Computed values

| Compound | Case | Method | Remark | Interfacial O–W contact density (O in the film, W in the electrode) [per nm²] | d_min(O_film–W_electrode) [Å] | Average O(film)–W(electrode) bond length [Å] | Interfacial Sn–W contact density (Sn in the film, W in the electrode) [per nm²] | d_min(Sn_film–W_electrode) [Å] | Average Sn(film)–W(electrode) bond length [Å] |
|---|---|---|---|---|---|---|---|---|---|
| shorted metal-ferroelectric-metal structure of Pca2_1 Hf0.5Zr0.5O2(001) with W(110) as top and bottom electrodes | 8 cation planes thick, ordered alloy, bcc W strained to fit the film, single domain, polarization counted from cubic fluorite, with Sn in place of all the outermost cations at its top interface, polarized toward the top interface, at the interface that the polarization points toward | r2SCAN+rVV10 | not checked against measurements; an interface reacted; the film reconstructed here | 21.5 | 2.01 | 2.10 | 17.7 | 2.81 | 3.15 |